{"compound": "a-InGaZnO4 at a low density of 4.75 g/cm³", "system": "In atom (neighbours O at 2.03, 2.08, 2.09 and 2.13 Å; nearest metal Zn at 3.26 Å; 5.42 Å from the defect) at an O vacancy holding one H (charge 0; as H on metal; the missing O was bonded to 2 In, 1 Ga and 1 Zn; nearest metals In at 1.9 Å, In at 2.5 Å, Zn at 2.6 Å, Ga at 2.9 Å and Zn at 3.4 Å)", "method": "r²SCAN", "remark": "a learned potential made the glass; it may ionize in a larger cell; this form is never the stable one in HSE06", "integrated s spin density within the atom's PAW sphere [electrons]": 0.006, "spin-up minus spin-down p occupancy of the atom's PAW sphere [electrons]": 0.001, "spin-up minus spin-down d occupation in the atom's PAW sphere [electrons]": 0.000}